Calculated properties

1. zinc blende Si$_{0.5}$Ge$_{0.5}$(110) surface, 9.8 Å thick hydrogen-passivated film: DFT-PBEsol valence band maximum below the vacuum level 4.47 eV